r2SCAN meta-GGA gives osmium substituting for titanium (OsTi) in tetragonal strontium titanium trioxide (I4/mcm) (net charge +4 e) (remark: such values missed their lab check, which had only other elements) an initial-state Sr 3d core-level shift (CLS) in binding energy vs. pristine bulk, mean over 8 atoms 3.5 Å from the defect centre of 0.03 eV, an initial-state shift in Ti 2p core-electron binding energy (ΔCEBE) from its perfect-crystal value, for a single atom 4.0 Å from the defect center of -0.04 eV and an initial-state shift in Ti 2p core-electron binding energy (ΔCEBE) from its perfect-crystal value, for a single atom 5.5 Å from the defect center of 0.10 eV.